When Rb3MoO5 (I4/mcm) is calculated with r²SCAN+U (remark: the magnetic order is undecided), the maximum local magnetic moment is 0.93 Bohr magnetons and the saturation magnetic polarisation Js is 0.06 T.

When ZnNiB2O5 (P-1) is calculated with HSE06 (remark: the magnetic order is undecided), the maximum local magnetic moment is 1.73 Bohr magnetons, the saturation magnetic polarisation Js is 0.00 T and the E(lowest non-FM order) − E(FM) is 0.0 meV per magnetic atom.

When CuW2O6 (Immm) is calculated with r²SCAN+U, the maximum local magnetic moment is 0.34 Bohr magnetons, the saturation magnetic polarisation Js is 0.11 T, the unsigned degree of spin polarisation at EF is 88 % and the E(lowest non-FM order) − E(FM) is 5 meV per magnetic atom.

We ran r2SCAN on FeWN2 (P63mc) and found that its maximum local magnetic moment is 3.14 Bohr magnetons, its saturation magnetic polarisation Js is 0.00 T, its unsigned degree of spin polarisation at EF is 0.00 % and its E(lowest non-FM order) − E(FM) is -15.8 meV per magnetic atom.